DFT results

compound & symmetry & case & functional & largest shift of a host atom [Å] \\
\hline
Pd$_8$Rh & I4/mmm, #139 & neutral H interstitial (H$_{\mathrm{i}}$), supercell size: 27 atoms & DFT-r2SCAN & 0.023 \\